DFT results

formula; symmetry; case; functional; result
orthorhombic Al3SbTe3; Amm2; temperature: 300; Boltzmann equation in PET-MAD, on a structure that the potential relaxed and DFT didn't; "share of the lattice thermal conductivity that is tunnelling between modes at 300 K by the Boltzmann equation in a learned potential 1.00 %; share of the heat-carrying phonons' scattering that is by four-phonon collisions at 300 K by the Boltzmann equation in a learned potential 14.0 %; free path beyond which half of the heat is carried at 300 K by the Boltzmann equation in a learned potential 27.6 nm; lattice thermal conductivity along a at 300 K by the Boltzmann equation in a learned potential 6.67 W/(m K); lattice thermal conductivity along b at 300 K by the Boltzmann equation in a learned potential 3.01 W/(m K); lattice thermal conductivity along c at 300 K by the Boltzmann equation in a learned potential 2.15 W/(m K)"
orthorhombic AgBiTi2O6; Pmc21; -; HSE06; theoretical band gap 3.46 eV